Simulation summary

ZrNi2Cu3 (P6/mmm) by LDA (remark: doubtful: the average over energy may be far from the value at the Fermi level itself, and can even change the other way) -> average DOS within approximately ±0.2 eV of the Fermi level 0.580 states/eV per atom
CoNi3Cu4 (R3m) by PBEsol -> average DOS within approximately ±0.2 eV of the Fermi level 0.983 states/eV per atom, near-E_F spin polarization -53.33 %, maximum site-projected spin moment 1.592 Bohr magnetons
MgTaAu6 (P4/mmm), -1.2% biaxial strain in the (100) plane by HSE06 -> average DOS within approximately ±0.2 eV of the Fermi level 0.430 states/eV per atom, total energy per atom referenced to zero strain -0.048 meV/atom, mean in-plane normal stress in the tension-positive convention -0.251 GPa
ZrRhAl5 (P4/mmm) by r²SCAN -> average DOS within approximately ±0.2 eV of the Fermi level 0.294 states/eV per atom, G_H 80.30 GPa, Hill-averaged Young's modulus 198.0 GPa, elastic stiffness constant C11 243.6 GPa, elastic stiffness constant C12 46.04 GPa, elastic stiffness constant C13 70.30 GPa
ZrAgPb (I4/mmm) by OFR2 -> average DOS within approximately ±0.2 eV of the Fermi level 0.349 states/eV per atom
Mo2Ag3Co3 (Amm2) by PBEsol -> average DOS within approximately ±0.2 eV of the Fermi level 1.092 states/eV per atom, near-E_F spin polarization -0.06 %, maximum site-projected spin moment 0.431 Bohr magnetons
In3AlN3As (P3m1), on the lattice of In3AlN3P by r²SCAN -> average DOS within approximately ±0.2 eV of the Fermi level 0.129 states/eV per atom
Mn2Fe3Pt2Ni3 (P4/mmm) by PBEsol (remark: not the ground state) -> average DOS within approximately ±0.2 eV of the Fermi level 0.866 states/eV per atom, near-E_F spin polarization -35.76 %, maximum site-projected spin moment 3.331 Bohr magnetons
NaLi2CrO4 (I-42m), at 5 GPa by r²SCAN -> average DOS within approximately ±0.2 eV of the Fermi level 0.291 states/eV per atom, near-E_F spin polarization 100 %, maximum site-projected spin moment 0.993 Bohr magnetons
Zr2Rh4NiPd (Cmmm) by r²SCAN -> average DOS within approximately ±0.2 eV of the Fermi level 0.977 states/eV per atom
Ti3Sn (Pm-3m), -1.2% biaxial strain in the (110) plane by r2SCAN+SOC -> average DOS within approximately ±0.2 eV of the Fermi level 1.212 states/eV per atom, total energy per atom referenced to zero strain 4.126 meV/atom, mean in-plane normal stress in the tension-positive convention -3.112 GPa
BaLaMn2S5 (P4/mmm) by LDA -> average DOS within approximately ±0.2 eV of the Fermi level 0.463 states/eV per atom, near-E_F spin polarization -18.13 %, maximum site-projected spin moment 2.771 Bohr magnetons, spin-orbit-induced magnetic anisotropy energy (positive for an easy axis) -0.021 meV/atom, MAE per unit volume (positive for easy-axis anisotropy) -0.171 MJ/m³, m_L (most magnetic element) 0.019 Bohr magnetons
FeRh4ZnPb2 (P4/mmm) by HSE06 -> average DOS within approximately ±0.2 eV of the Fermi level 0.252 states/eV per atom, near-E_F spin polarization -19.48 %, maximum site-projected spin moment 3.517 Bohr magnetons
Mn5Fe2Co3 (P4/mmm), -2% biaxial strain in the (100) plane by PBEsol (remark: doubtful: the average over energy may be far from the value at the Fermi level itself, and can even change the other way) -> average DOS within approximately ±0.2 eV of the Fermi level 0.965 states/eV per atom
ScFeC2 (Amm2), on the lattice of ErFeC2 by SOGGA11 -> average DOS within approximately ±0.2 eV of the Fermi level 0.643 states/eV per atom, avg. Fermi velocity v_F 1.940 10⁵ m/s, near-E_F spin polarization -11.80 %, maximum site-projected spin moment 0.791 Bohr magnetons
Eu3SnZnTe5 (R3m), at 2 GPa by PBEsol -> average DOS within approximately ±0.2 eV of the Fermi level 1.184 states/eV per atom, near-E_F spin polarization 92.10 %, maximum site-projected spin moment 6.831 Bohr magnetons